DFT (PBE) gives Mg$_{2}$ZnO$_{3}$ (space group P-3m1) (+1% uniaxial strain along [0001]) (remark: without LO-TO splitting) a highest-frequency Γ mode without LO–TO splitting of 597 cm-1.
rev-vdW-DF2+U predicts that WV$_{3}$O$_{8}$ (space group Cmmm) has a maximum local spin moment of 1.796 Bohr magnetons.
SevenNet-0 (machine-learned potential) predicts that WC-type NbN has a frequency of the lowest Γ-point optical mode (negative values denote imaginary frequencies) of 475.5 cm-1.
WC gives Sr3MgNb2O9 (space group P-3m1) (+0.5% uniaxial strain along [11-20]) a conduction-band effective mass of 0.66 mₑ.